Computed values

Task: estimate the PBEsol at r2SCAN's lattice result for a complex of oxygen on the phosphorus site and oxygen on the phosphorus site in cubic InP (space group No. 216) (charge 0, C2v symmetry).
Answer: mean O–In distance over 3 neighbors of the other O of the defect pair in a 64-site cell with one k-point 2.239 angstrom and interatomic distance d_O–In averaged over 3 In atoms adjacent to one member of the defect's O pair (single-k-point calculation, 64-site supercell) 2.217 angstrom